PBE gives orthorhombic BiF3 (bismuth(III) fluoride) [Pnma, no. 62] (remark: doubtful) an electron effective mass of 2.29 m_e.
LDA gives tetragonal SrCaTi2O6 [P4mm, no. 99] (+2.4% biaxial strain in the (001) plane) an electron effective mass of 0.57 m_e.
WC predicts that tetragonal HfSnSi2O8 [I-4m2, no. 119] has an electron effective mass of 0.41 m_e.
LDA gives orthorhombic TiGeSi2O8 [Immm, no. 71] an electron effective mass of 1.04 m_e.
PBE predicts that CdSc2Te4 [I-4] (-4.5% uniaxial strain along [001], other dimensions held) has an electron effective mass of 0.56 m_e.
PBEsol gives rhombohedral Li8HfO6 [R-3, no. 148] (+3.6% biaxial strain in the (0001) plane) an electron effective mass of 0.65 m_e.
PBEsol predicts that MgMnO3 ilmenite has an electron effective mass of 4.54 m_e.
PBE predicts that monoclinic WO3 [P21/c] (-0.8% uniaxial strain along [001]) (remark: doubtful: the cells may differ in a second way, such as a distortion that only some of them made, so their differences needn't come from the stated change) has an electron effective mass of 0.45 m_e. In experiments on unstrained WO3 (P21/c), the electron mass is 0.9 m_e (298 K, approximate value).
LDA (VWN) gives K4AgAuBi2 [C2/m] an electron effective mass of 0.20 m_e.
PBE+D3(BJ) gives MgS [P63mc] (+1% biaxial strain in the (0001) plane) an electron effective mass of 0.26 m_e.
rev-vdW-DF2 gives rhombohedral MnSiCl6 [R3, no. 146] (remark: doubtful) an electron effective mass of 2.22 m_e.
vdW-DF-C09 predicts that rhombohedral BaAl2ZrO6 [R32, no. 155] has an electron effective mass of 1.44 m_e.
PBEsol gives trigonal LaScO3 (lanthanum scandium oxide) [P-3m1, no. 164] (on the lattice of LaYO3) an electron effective mass of 1.66 m_e.
optB88-vdW predicts that hexagonal WMoS2Se2 [P-6m2, no. 187] has an electron effective mass of 0.66 m_e.
r²SCAN gives K2O [Fm-3m] an electron effective mass of 0.41 m_e.
PBE gives rhombohedral CsRbH2 [R-3m, no. 166] (remark: doubtful) an electron effective mass of 0.49 m_e.
PBE predicts that tetragonal Hf2TiO6 [I4/mmm, no. 139] (at 4 GPa) (remark: doubtful) has an electron effective mass of 1.48 m_e.
rev-vdW-DF2 predicts that W2Se3Te [P3m1] (+1% biaxial strain in the (0001) plane) (remark: doubtful) has an electron effective mass of 0.49 m_e.
r²SCAN gives NbPO5 [P4/nmm] an electron effective mass of 1.80 m_e.
PBEsol gives rhombohedral Mg2TiGeO6 [R3, no. 146] (+1.6% uniaxial strain along [0001], other dimensions held) an electron effective mass of 1.33 m_e.
LDA predicts that rhombohedral In4AlP5 [R3m, no. 160] has an electron effective mass of 0.08 m_e.
mBJ predicts that monoclinic ZrSnO4 [C2, no. 5] has an electron effective mass of 0.92 m_e.
PBE predicts that bixbyite diindium trioxide has an electron effective mass of 0.16 m_e. In experiments on In2O3 (Ia-3), the electron mass is 0.3 m_e (density-of-states).
LDA predicts that monoclinic MnPS3 (manganese thiophosphate) [C2/m, no. 12] (-1.5% uniaxial strain along [010]) has an electron effective mass of 1.44 m_e.
PBEsol predicts that RbSn2P3O12 [R-3] (-0.8% uniaxial strain along [0001]) has an electron effective mass of 0.53 m_e.
GFN1-xTB (tight binding) gives orthorhombic B4N3P [Imm2, no. 44] (remark: doubtful) an electron effective mass of 0.74 m_e.
revPBE gives rhombohedral Ga3LuO6 [R3, no. 146] an electron effective mass of 0.25 m_e.
PBEsol gives Mg2CdZn2Se5 [R3m] an electron effective mass of 0.11 m_e.
PBE gives monoclinic Li4AgF5 [C2/m, no. 12] (+0.75% biaxial strain in the (001) plane) an electron effective mass of 1.01 m_e.
PBE+D3(BJ) gives rhombohedral InGaO3 [R32, no. 155] an electron effective mass of 0.16 m_e.
GLLB-SC predicts that trigonal SnSiC2 [P3m1, no. 156] has an electron effective mass of 0.38 m_e.
revPBE+D3(BJ) gives rhombohedral CdZnTe2 [R3m, no. 160] an electron effective mass of 0.08 m_e.